Computed values

Task: estimate the vdW-DF3-opt2 result for RbAgTe in P-6m2.
Answer: volume 34 Å³ per atom

Task: estimate the DFT (PBEsol) result for Cs3SeO4F in P-43m, no. 215.
Answer: volume 24 Å³ per atom

Q: What does DFT (PBEsol) give for the yttrium scandium aluminum nitride YSc2AlN4 in R-3m, no. 166 ((10-10)-plane biaxial strain: -1.6%)?
A: The volume is 11 Å³ per atom.

Q: What does GAM give for In3AgSb2Te2 in P-4m2, no. 115?
A: The volume is 38 Å³ per atom.

Q: What does Stillinger-Weber (force field) give for ordered Cd0.8Zn0.2Se in I-4m2, no. 119?
A: The volume is 27 Å³ per atom.

Task: estimate the r2SCAN meta-GGA result for Pt2CuAl intermetallic in I4/mmm, no. 139.
Answer: volume 14 Å³ per atom

Task: estimate the BEEF-vdW result for TaNb2Au6 in R-3m.
Answer: volume 18 Å³ per atom

Q: What does EAM (force field) give for Zr4PtAg intermetallic in P4/mmm, no. 123?
A: The volume is 21 Å³ per atom.

Task: estimate the PET-OMat-S (machine-learned potential) result for Mg2Sc2MoWO8 in C2/m (remark: not the ground state; doubtful: it relaxed to a cell whose proportions differ from the given one's by over 8%).
Answer: volume 13 Å³ per atom

Task: estimate the PET-OMat-S (machine-learned potential) result for Hf3Sn intermetallic in Pm-3n, no. 223.
Answer: volume 22 Å³ per atom

Task: estimate the DFT (PBEsol) result for the magnesium aluminum selenide MgAl2Se4 in I-4, no. 82.
Answer: volume 25 Å³ per atom

Q: What does PET-OMat-S (machine-learned potential) give for ScSbMn2O6 in R3, no. 146 (remark: not the ground state)?
A: The volume is 12 Å³ per atom.

Q: What does r²SCAN+rVV10 give for Pt2TiSe4Te2 in P-3m1, no. 164?
A: The volume is 23 Å³ per atom.

Q: What does DFT (PBEsol) give for PNO in I2_12_12_1, no. 24 ((010)-plane biaxial strain: -1%)?
A: The volume is 12 Å³ per atom.

Task: estimate the rVV10 result for O3-NiO2.
Answer: volume 10 Å³ per atom

Q: What does HSE06 hybrid DFT give for PdNiCu4 intermetallic in P4/mmm, no. 123?
A: The volume is 12 Å³ per atom.